Computed values

Q: What does DFT-HSE06 give for the La_{Zr}–Ta_{Zr} center in m-ZrO2 (in its lowest form at each charge) (remark: the supercell may bias an open shell's anisotropy; not checked against measurements)?
A: The thermodynamic transition level ε(0/-1) relative to the valence band maximum at a hydrostatic volumetric strain of -1.5% is 4.798 eV, the thermodynamic transition level ε(0/-1) relative to the valence band maximum at a hydrostatic volumetric strain of +1.5% is 4.748 eV, the (0/-1) charge transition level above the VBM at +2% biaxial strain in the (001) plane is 4.660 eV, the ε(0/-1) − E_VBM under [100] uniaxial stress at -1% strain is 4.808 eV and the ε(0/-1) − E_VBM under [100] uniaxial stress at +1% strain is 4.721 eV.

Q: What does DFT-HSE06 give for the Ga_{Si}–N_{O} center in low quartz (SiO2) (in its lowest form at each charge) (remark: the supercell may bias an open shell's anisotropy; not checked against measurements)?
A: The thermodynamic transition level ε(0/-1) relative to the valence band maximum at a hydrostatic volumetric strain of -1.5% is 2.956 eV, the thermodynamic transition level ε(0/-1) relative to the valence band maximum at a hydrostatic volumetric strain of +1.5% is 2.970 eV, the (0/-1) charge transition level above the VBM at -2% biaxial strain in the (001) plane is 2.950 eV, the (0/-1) charge transition level above the VBM at +2% biaxial strain in the (001) plane is 2.967 eV, the CTL (0/-1) from the valence band edge at -1% strain, [100] uniaxial loading, most favourable orientation is 2.974 eV and the CTL (0/-1) from the valence band edge at +1% strain, [100] uniaxial loading, most favourable orientation is 2.967 eV.